## an extra Rh atom in amorphous TiSi2O6, charge +1, mean over cells
r²SCAN+rVV10 on r²SCAN geometries results
remark: not checked against measurements; a learned potential made the glass
migration energy barrier to a distance of 10 Å, referenced to the lowest site: 1.25 eV

## aminated monoclinic HfO2(001), with 3.8 bridging NH2 and 3.8 bridging OH per nm², then modified (added HCl: 1.9 per nm²), recoil ejection of HfCl from the surface, kick along the outward normal to the group HfCl as a whole with ligands that it shared with its neighbours, which has 6 Hf-O and 1 Cl-Hf bonds to the surface and whose Hf lies 3.18 Å below the highest atom, 1.06 nm² cell at 0 K
DFT-r2SCAN results
remark: on a coarse k-mesh that may miss the band edges
calculated energy gap of the slab prior to the recoil event: 4.37 eV

## the transition state of the gas-phase oxidative addition MoI4 + N2H4 → Mo(NH2)2I4, triplet path, step 1 of 2
ωB97X-D3(BJ) results
length of the N-N bond cleaved in the reaction: 1.44 angstrom
Mayer index for the N–N bond that undergoes scission: 0.98
Mo–N bond length (shorter bond formed by the reaction): 2.22 angstrom
molybdenum–nitrogen Mayer bond order for the shorter bond formed during the reaction: 0.41
Mo–N bond length (longer bond formed by the reaction): 2.60 angstrom
bond order from Mayer analysis of the longer Mo–N bond formed on going from reactants to products: 0.17

## amorphous Ga-Zn-O with Ga:Zn = 1:2, O atom (neighbours Ga at 1.86 Å (which has 4 O), Zn at 1.97 Å (4 O), Zn at 2.01 Å (4 O), Zn at 2.34 Å (4 O); 1.54 Å from the defect) at an O vacancy (charge +2; the missing O was bonded to 2 Ga and 2 Zn; nearest metals Zn at 1.6 Å, Zn at 2.1 Å, Ga at 2.4 Å, Ga at 2.9 Å and Zn at 3.1 Å), 1 eV broadening, energy scale calibrated to ZnO's measured peak
r²SCAN with half a core hole results
remark: such values missed their lab check; a learned potential made the glass; includes a lasting rearrangement of the glass
O K-edge absorption onset at a cross section of 0.25 Mb: 532.31 eV
intensity-weighted mean energy of the O K-edge absorption (528–548 eV): 538.75 eV
X-ray absorption peak energy E_p (O K edge, 1st of 3 peaks): 534.5 eV
O K-edge absorption peak energy (2nd of 3 peaks): 537.5 eV
O K-edge XANES peak position (peak 3 of 3): 541.9 eV

## one Mg atom on free-standing monolayer 1H-MoTe2 with O in place of one Te of the upper face
HSE06+rVV10 on r²SCAN+rVV10 geometries results
remark: not checked against measurements
through-sheet diffusion barrier from above, starting at the landing site: 2.47 eV
energy barrier for penetration through the sheet from below, measured from the landing site: 1.50 eV

## beryllium- and silicon-codoped wurtzite GaN, with 4.17% and 4.17% of cation sites occupied, respectively, stress-free, one quasi-random Ga44Be2Si2N48 cell
DFT-PBEsol results
remark: the same calculation in r2SCAN+rVV10 missed its lab check
basal-plane high-frequency permittivity ε_∞,11, 3 ∥ c: 5.73
ion-clamped dielectric constant parallel to c: 5.92

## RhSi growth on the Si-terminated (011) surface of MnP-type RhSi (lattice parameters b < a < c) by thermal ALD with Rh(CH2CHCH2)3 first and SiH2I2 second, doses: 10 Pa for 2 s then 100 Pa for 10 s, with 5 s purges
a mean-field microkinetic model on r²SCAN+rVV10//rev-vdW-DF2 (worse than guessing on published processes) results
remark: this model missed its lab check; growth from the precursor alone may be false; the precursor already loosens a ligand as it lands; the model has no sink for the precursor's carbon, so any that stays limits growth; no sign that the precursor is stable; near this end, the deposit may be partly another silicide or the metal
maximum ALD window temperature in a 50–400 °C scan: 100 °C

## 2H-MoTe2 (space group P63/mmc) with Ta replacing 4.17% of the Mo atoms (5.4×10²⁰ cm⁻³), bulk layered crystal, periodic array of neutral dopants, at the undoped r2SCAN+rVV10 lattice, no spin-orbit coupling
r²SCAN on r²SCAN+rVV10 geometries results
remark: the same calculation in HSE06 missed its lab check; the sampled k-points may miss some valleys
m*_opt (undoped host + jellium, same hole concentration): 1.25 m_e
unscreened plasma energy of the pristine host with as many holes and a uniform compensating background charge: 0.772 eV

## zinc-blende GaAs in F-43m, Sn on Ga's site next to a vacancy of As, net spin 1 μB at charge +1 and 0 μB at charge 0, in a metastable form at charge +1
DFT-r2SCAN results
remark: one charge is never the lowest (negative U)
mass-weighted displacement ΔQ between charge states +1 and 0: 10.39 amu^½ Å
largest atom displacement on changing charge state, +1/0: 0.88 angstrom

## aqueous-phase H3PO4 attack that cleaves the Ge–O bond of the Ge-silicate model cluster GeF3-OSi(OH)3, 3 further explicit waters, etchant at 1 mol/L, associative path
ωB97M-V/SMD//B3LYP-D4 results
remark: this method missed its lab check
Gibbs free energy barrier at 25 °C (largest rise from the reactants or any preceding minimum): 54.5 kJ/mol
decadic logarithm of the Eyring–Polanyi rate per bond in s⁻¹ at 25 °C with etchant at 1 mol dm⁻³: 3.3

## single S atom adsorbed on monolayer 1T-HfS2
DFT-PBEsol results
remark: not checked against measurements
adatom adsorption energy E_ads (gas-phase atom as zero, negative if bound): -2.614 eV

## amorphous phase of In-Ga-Zn-O with 2:3:1 cation stoichiometry, O atom (bonded to 3 Ga; 2.92 Å from the defect) at an O vacancy (charge 0; the missing O was bonded to 2 In and 1 Ga; nearest metals Ga at 1.5 Å, In at 2.4 Å, In at 2.5 Å, Zn at 2.9 Å and Ga at 2.9 Å)
DFT-r2SCAN results
remark: not checked against measurements; a learned potential made the glass; with the core hole its sign may differ
initial-state ΔBE(O 1s) vs. the O mean in the defect-free film: 0.20 eV
initial-state chemical shift of the O 1s XPS binding energy from the same atom's defect-free value: -0.02 eV